First-principles data

| crystal | symmetry | case | functional | remark | orbital MR (B ⊥ I, Bλ = 100 T nm, three-axis average) [%] | orbital MR (B ⊥ I, Bλ = 1000 T nm, three-axis average) [%] | orbital LMR at B × MFP = 100 T nm (mean of three axes) [%] | orbital LMR at B × MFP = 1000 T nm (mean of three axes) [%] |
|---|---|---|---|---|---|---|---|---|
| LaNi2In | No. 51 | r2SCAN structure, axes b < a < c | r²SCAN + Boltzmann transport with a constant mean free path | not checked against measurements | 2.2 | 54 | 1.1 | 19 |
| BiReO4 | No. 63 | r2SCAN structure, axes a < c < b | LAK + Boltzmann transport with a constant mean free path | not checked against measurements | 0.73 | 27 | 0.68 | 11 |
| Cd3In | Pm-3m | r2SCAN structure | LAK + Boltzmann transport with a constant mean free path | not checked against measurements; the lattice has imaginary phonons at 295 K in one or more functionals | 2.6 | 52 | 2.2 | 37 |
| CaPdIn2 | No. 63 | r2SCAN structure, axes a < c < b | r²SCAN + Boltzmann transport with a constant mean free path | not checked against measurements | 2.6 | 55 | 0.97 | 21 |
| Pd5ZnSe | No. 123 | r2SCAN structure | PBEsol + Boltzmann transport with a constant mean free path | not checked against measurements | 1.8 | 56 | 0.72 | 14 |
| Mg4Rh7As6 | Im-3m | r2SCAN structure | r²SCAN + Boltzmann transport with a constant mean free path | not checked against measurements | 2.9 | 57 | 1.2 | 20 |
| AuCu3-type YIn3 | No. 221 | r2SCAN structure | HSE06 + Boltzmann transport with a constant mean free path | not checked against measurements | 1.6 | 37 | 1.2 | 22 |
| BiRe2O6 | No. 15 | r2SCAN structure, axes b < c < a | r²SCAN + Boltzmann transport with a constant mean free path | not checked against measurements | 1.5 | 47 | 0.69 | 16 |